transition-state theory on rev-vdW-DF2//r2SCAN+rVV10 run on dried amorphous SiO2, with strained, exposed Si and 1.4 free OH per nm², reaction O-H* + HfCl4 → O-HfCl3* + HCl (first ligand exchange), 1.45 nm² cell (remark: r2SCAN+rVV10 missed its lab check on barriers; a higher saddle may lie on the way; a lower path may exist; one patch of a glass that a learned potential made) finished: log10 of the rate constant of crossing the barrier in s⁻¹ (from the adsorbed state, 400 °C) = 7.8
transition-state theory on r2SCAN+rVV10 run on bare silicon (001) wafer surface, 2×1 reconstructed, reaction SiH4(g) → SiH3* + H* (dissociative adsorption) at the two atoms of one dimer (bare Ge and bare Ge), 2.36 nm² cell (remark: this method missed its lab check on barriers) finished: log10 of the rate constant of crossing the barrier in s⁻¹ (from the adsorbed state, 800 °C) = 10.0, log10 of the rate constant of crossing the barrier in s⁻¹ (from the adsorbed state, 1000 °C) = 10.4
transition-state theory on ωB97M-V//r2SCAN+rVV10 run on otherwise H-covered Si0.75Ge0.25(001)-2×1, strained to the lattice of Si (−1.0%), reaction SiH2Cl2(g) → SiH2Cl* + Cl* (dissociative adsorption) at the two atoms of one dimer (bare Si and bare Si), 2.36 nm² cell (remark: r2SCAN+rVV10 missed its lab check on barriers; one random arrangement of the alloy) finished: log10 of the rate constant of crossing the barrier in s⁻¹ (from the adsorbed state, 800 °C) = 11.2, log10 of the rate constant of crossing the barrier in s⁻¹ (from the adsorbed state, 1000 °C) = 11.3
transition-state theory on RPBE//r2SCAN+rVV10 run on Nb(110) + 3.3 Cl nm⁻² (terrace), etch step *NbO + *Cl → NbOCl(g) (the Nb is an adatom, and takes Cl from the terrace), 1.23 nm² cell (remark: not checked against measurements; its electronic state is in doubt; the products lie above the transition state) finished: log10 of the rate constant of crossing the barrier in s⁻¹ (25 °C) = 6.2, log10 of the rate constant of crossing the barrier in s⁻¹ (250 °C) = 9.0, log10 of the rate constant of crossing the barrier in s⁻¹ (600 °C) = 10.6
transition-state theory on HSE06-D3(BJ)//r2SCAN+rVV10 with a ωB97M-V cluster correction run on H-terminated Si(001)-(2×1) except at the reaction site, reaction SiH2Cl2(g) → SiH2Cl* + Cl* (dissociative adsorption; SiH2Cl goes to the As atom and Cl to the Si atom) at the two atoms of one dimer (bare Si and bare As), 2.36 nm² cell (remark: r2SCAN+rVV10 missed its lab check on barriers; a barrierless path may exist; a lower path may exist) finished: log10 of the rate constant of crossing the barrier in s⁻¹ (from the adsorbed state, 800 °C) = 8.5, log10 of the rate constant of crossing the barrier in s⁻¹ (from the adsorbed state, 1000 °C) = 9.0
transition-state theory on r2SCAN+rVV10 run on hydroxylated β-Ga2O3(010), with 5.8 terminal OH and 5.8 bridging OH per nm², reaction O-H* + MoO2Cl2 → O-MoO2Cl* + HCl (first ligand exchange), 1.37 nm² cell (remark: this method missed its lab check on barriers; a higher saddle may lie on the way) finished: log10 of the rate constant of crossing the barrier in s⁻¹ (from the adsorbed state, 100 °C) = 1.7, log10 of the rate constant of crossing the barrier in s⁻¹ (from the adsorbed state, 200 °C) = 4.0, log10 of the rate constant of crossing the barrier in s⁻¹ (from the adsorbed state, 300 °C) = 5.5, log10 of the rate constant of crossing the barrier in s⁻¹ (from the adsorbed state, 400 °C) = 6.6
transition-state theory on rev-vdW-DF2//r2SCAN+rVV10 run on hydroxylated α-Al₂O₃ substrate, (0001) face, bridging OH site density 15.3 nm⁻², reaction O-H* + SiPh(OMe)3 → O-SiPh(OMe)2* + MeOH (first ligand exchange), 1.37 nm² cell (remark: r2SCAN+rVV10 missed its lab check on barriers; a higher saddle may lie on the way) finished: log10 of the rate constant of crossing the barrier in s⁻¹ (from the adsorbed state, 100 °C) = -3.0, log10 of the rate constant of crossing the barrier in s⁻¹ (from the adsorbed state, 200 °C) = 0.2, log10 of the rate constant of crossing the barrier in s⁻¹ (from the adsorbed state, 300 °C) = 2.3, log10 of the rate constant of crossing the barrier in s⁻¹ (from the adsorbed state, 400 °C) = 3.8
transition-state theory on HSE06-D3(BJ)//r2SCAN+rVV10 run on GaN (101̄0) surface, otherwise clean, reaction OH* → O* + H* (decomposition of an adsorbed fragment; the group's H moves to a surface N atom that is three or more bonds from its site, and its O atom bonds to a surface Ga atom that is two bonds from its site) at two bonded surface atoms (Ga-OH and N-H), 1.32 nm² cell (remark: r2SCAN+rVV10 missed its lab check on barriers) finished: log10 of the rate constant of crossing the barrier in s⁻¹ (700 °C) = 4.2, log10 of the rate constant of crossing the barrier in s⁻¹ (900 °C) = 5.5, log10 of the rate constant of crossing the barrier in s⁻¹ (1100 °C) = 6.5
transition-state theory on r2SCAN+rVV10 run on monoclinic ZrO₂(1̄11) ALD starting surface with 4.5 bridging hydroxyls (OH) per nm², reaction O-H* + O-Zr(NMe2)3* → (O)2Zr(NMe2)2* + HNMe2 (later ligand exchange; following O-H* + Zr(NMe2)4 → O-Zr(NMe2)3* + HNMe2; the grafted Zr is bonded to two O of the surface), 1.33 nm² cell (remark: this method missed its lab check on barriers; the products lie above the transition state) finished: log10 of the rate constant of crossing the barrier in s⁻¹ (100 °C) = -1.4, log10 of the rate constant of crossing the barrier in s⁻¹ (200 °C) = 1.7, log10 of the rate constant of crossing the barrier in s⁻¹ (300 °C) = 3.8, log10 of the rate constant of crossing the barrier in s⁻¹ (400 °C) = 5.2
transition-state theory on r2SCAN+rVV10 run on strained Si(001)-2x1:H (+3.0% in-plane, negative for compression), reaction Ge2H6(g) + H* → GeH3* + GeH4(g) (exchange with a surface group; the molecule's Ge atom gives one of its own H atoms to the leaving group, and takes the surface's) at a surface Si atom, 2.51 nm² cell (remark: not checked against measurements) finished: log10 of the rate constant of crossing the barrier in s⁻¹ (from the adsorbed state, 800 °C) = 6.2, log10 of the rate constant of crossing the barrier in s⁻¹ (from the adsorbed state, 1000 °C) = 7.4
transition-state theory on ωB97M-V//r2SCAN+rVV10 run on otherwise H-terminated 4H-SiC(0001), reaction NH2* → NH* + H* (decomposition of an adsorbed fragment; the group's H moves to a surface Si atom that is two bonds from its site) at two neighbouring top atoms (Si-NH2 and bare Si), 0.98 nm² cell (remark: r2SCAN+rVV10 missed its lab check on barriers) finished: log10 of the rate constant of crossing the barrier in s⁻¹ (1100 °C) = 6.2, log10 of the rate constant of crossing the barrier in s⁻¹ (1350 °C) = 7.2, log10 of the rate constant of crossing the barrier in s⁻¹ (1600 °C) = 7.9
transition-state theory on RPBE//r2SCAN+rVV10 run on (101̄0) face of AlN with one F adsorbed on each topmost Al site and one H on each topmost N site, etch step *AlF + *NH + HF(g) + HF(g) → *AlF-F + *NH-H + HF(g) (HF splitting its H-F bond over AlF and NH, with a second HF as the proton's relay), 0.93 nm² cell (remark: not checked against measurements; the products lie above the transition state) finished: log10 of the rate constant of crossing the barrier in s⁻¹ (from the adsorbed state, 25 °C) = -26.9
transition-state theory on ωB97M-V//r2SCAN+rVV10 run on β-Si₃N₄(0001) substrate with reactive-site densities of 6.0 NH₂/nm² and 6.0 NH/nm², reaction N-H* + Hf(NEtMe)4 → N-Hf(NEtMe)3* + HNEtMe (first ligand exchange), 1.50 nm² cell (remark: r2SCAN+rVV10 missed its lab check on barriers) finished: log10 of the rate constant of crossing the barrier in s⁻¹ (from the adsorbed state, 100 °C) = 0.8, log10 of the rate constant of crossing the barrier in s⁻¹ (from the adsorbed state, 200 °C) = 3.2, log10 of the rate constant of crossing the barrier in s⁻¹ (from the adsorbed state, 300 °C) = 4.7, log10 of the rate constant of crossing the barrier in s⁻¹ (from the adsorbed state, 400 °C) = 5.8
transition-state theory on rev-vdW-DF2//r2SCAN+rVV10 run on otherwise H-covered Ge(001)-2×1, reaction AsH2C(CH3)3(g) → AsHC(CH3)3* + H* (dissociative adsorption) at the two atoms of one dimer (bare Ge and bare Ge), 2.56 nm² cell (remark: r2SCAN+rVV10 missed its lab check on barriers) finished: log10 of the rate constant of crossing the barrier in s⁻¹ (from the adsorbed state, 300 °C) = 7.9, log10 of the rate constant of crossing the barrier in s⁻¹ (from the adsorbed state, 400 °C) = 8.6, log10 of the rate constant of crossing the barrier in s⁻¹ (from the adsorbed state, 500 °C) = 9.2
transition-state theory on RPBE//r2SCAN+rVV10 run on hydroxylated bixbyite In₂O₃(111) with 3.4 bridging OH/nm², reaction O-H* + O-InMe2* → (O)2InMe* + CH4 (later ligand exchange; following O-H* + InMe3 → O-InMe2* + CH4; the grafted In is bonded to one O and one OH of the surface), 1.78 nm² cell (remark: r2SCAN+rVV10 missed its lab check on barriers; a lower path may exist) finished: log10 of the rate constant of crossing the barrier in s⁻¹ (100 °C) = -2.8, log10 of the rate constant of crossing the barrier in s⁻¹ (200 °C) = 0.6, log10 of the rate constant of crossing the barrier in s⁻¹ (300 °C) = 2.8, log10 of the rate constant of crossing the barrier in s⁻¹ (400 °C) = 4.4
transition-state theory on RPBE//r2SCAN+rVV10 run on clean strained-Si (001) surface (2×1, +3.0% in-plane strain), reaction P (second layer) + Si (top layer) → P (top layer) + Si (second layer) (direct exchange between the top two layers; the two bonded atoms swap places directly, with no adatom or vacancy to help), 2.51 nm² cell (remark: not checked against measurements; a bare dimer is flat rather than buckled in some state; on this stretched face a flat dimer may be lower) finished: log10 of the rate constant of crossing the barrier in s⁻¹ (400 °C) = 3.3, log10 of the rate constant of crossing the barrier in s⁻¹ (600 °C) = 5.4, log10 of the rate constant of crossing the barrier in s⁻¹ (800 °C) = 6.8, log10 of the rate constant of crossing the barrier in s⁻¹ (1000 °C) = 7.8